Calculated properties

We ran PBE on anatase (titanium dioxide) (10 GPa) and found that its enthalpy relative to the P21/c structure is 43.28 meV/atom.